Simulation summary

* cristobalite-type germanium oxide (P41212): r2SCAN with HSE06 band edges (remark: only lower bounds) n type limit below conduction band -0.41 eV
* Sr5Ga6O14 (P21/c): r2SCAN with HSE06 band edges n type limit below conduction band 0.53 eV
* Ca2BiVO6 (Cmc21): r2SCAN with HSE06 band edges (remark: only lower bounds) n type limit below conduction band 0.93 eV
* BaCa2(CO3)2F2 (Cmcm): r2SCAN with HSE06 band edges (remark: only lower bounds) n type limit below conduction band 1.85 eV